Simulation summary

According to DFT-PBEsol, rhombohedral CsGeCl3 (space group R3m) has a net spin moment of 0.00 μ_B/atom. According to r2SCAN+rVV10, RaTe3 (radium telluride) (space group P-42_1m, No. 113) has a net spin moment of 0.00 μ_B/atom. According to DFT-HSE06, ordered In0.5Ga1.5O3 (space group R3, No. 146) has a net spin moment of 0.00 μ_B/atom. At the DFT-PBEsol level, AlB2-type B2Zr shows a net spin moment of 0.00 μ_B/atom. At the rev-vdW-DF2 level, LiZr2N2Br2 (space group R-3m) shows a net spin moment of 0.00 μ_B/atom. According to DFT-HSE06, Ca2CdAs2 (calcium cadmium arsenide) (space group Cmc2_1, No. 36) has a net spin moment of 0.00 μ_B/atom. At the r2SCAN+rVV10 level, Cl6Kr2NaPa (space group P312, No. 149) shows a net spin moment of 0.00 μ_B/atom. According to r2SCANh, CaLaReH6 (space group F-43m) has a net spin moment of 0.00 μ_B/atom. At the DFT-r2SCAN level, Sc3MnC4 (scandium manganese carbide) (space group Immm, No. 71) shows a net spin moment of 0.00 μ_B/atom. According to DFT-r2SCAN, CoSCl8 (space group I212121) has a net spin moment of 0.00 μ_B/atom. At the DFT-r2SCAN level, RaCaPb2F8 (radium calcium lead fluoride) (space group P4/mmm, No. 123) shows a net spin moment of 0.00 μ_B/atom. At the r2SCAN+rVV10 level, BaSrYH7 (barium strontium yttrium hydride) (space group Cm, No. 8) shows a net spin moment of 0.00 μ_B/atom. According to DFT-r2SCAN, Ba2I4OSr (space group P-1, No. 2) has a net spin moment of 0.00 μ_B/atom. At the DFT-r2SCAN level, TiS (space group P63/mmc) shows a net spin moment of 0.00 μ_B/atom. At the DFT-r2SCAN level, Li2NiOs3Si2 (space group P-4m2) shows a net spin moment of 0.00 μ_B/atom. At the rev-vdW-DF2 level, ordered PCl1.5I1.5 (space group P31m, No. 157) shows a net spin moment of 0.00 μ_B/atom. At the DFT-r2SCAN level, O4PZn2 (space group P-1, No. 2) shows a net spin moment of 0.00 μ_B/atom. At the DFT-r2SCAN level, AsFeHSr (space group P4/nmm, No. 129) shows a net spin moment of 0.00 μ_B/atom. According to rev-vdW-DF2, ClGeH3 (space group Cmc2_1, No. 36) has a net spin moment of 0.00 μ_B/atom. According to DFT-r2SCAN, YRhH4 (yttrium rhodium hydride) (space group Cmcm, No. 63) has a net spin moment of 0.00 μ_B/atom. According to DFT-r2SCAN, K3Cd2In2As4 (potassium cadmium indium arsenide) (space group I-4m2, No. 119) has a net spin moment of 0.00 μ_B/atom. According to r2SCAN+rVV10, PrPdIn5 intermetallic (space group P4/mmm, No. 123) (remark: 4f moments left out) has a net spin moment of 0.00 μ_B/atom. At the DFT-r2SCAN level, LaRuPtSi2 (lanthanum ruthenium platinum silicide) (space group I-4m2, No. 119) shows a net spin moment of 0.00 μ_B/atom. According to optB86b-vdW, SbSiTe3 (space group R-3, No. 148) has a net spin moment of 0.00 μ_B/atom.